DFT results

At the PET-MAD-S 1.6 (machine-learned potential) level, SnS2 [Fd-3m] shows a longitudinal sound velocity v_l (polycrystalline) of 4.457 km s⁻¹, a v_t (polycrystal) of 2.578 km s⁻¹ and a Θ_D (elastic) of 297.1 K.

According to r2SCAN meta-GGA, ScTaO4 [C2/c] has a mean atomic volume of 11 Å^3/atom.

At the DFT-LDA level, AlB5N6 [Cm] shows a calculated maximum bandgap in the neighbourhood of the Fermi energy of 2.127 eV and a calculated electronic gap between occupied and empty levels of 2.127 eV.

According to HSE06@PBE, the neutral Hf self-interstitial (Hf_i) in ordered Hf0.5Zr0.5O2 [I41/a] (supercell of 24 atoms) has a calculated maximum bandgap in the neighbourhood of the Fermi energy of 3.579 eV and a calculated electronic gap between occupied and empty levels of 1.134 eV.

At the rev-vdW-DF2 level, ordered Cd0.25Hg0.5Zn0.25Te [I-4] shows a calculated electronic gap between occupied and empty levels of 0.166 eV.

According to DFT (PBEsol), the (010) surface of PdNiGe2 [Pmc21] (6.0 Å film) has a work function Φ of 4.3 eV.

According to PBE+D3(BJ), a neutral Te vacancy (site 4 of 6) in BiSb3Te6 [Cm] (30-atom cell) has a mean outward relaxation of the nearest neighbours around the defect of -0.146 Å and a max. displacement of host atoms of 0.185 Å.

At the DFT (PBEsol) level, Fe2ScIn3S8 [R-3m] shows a net spin moment of 0.6 μB per atom.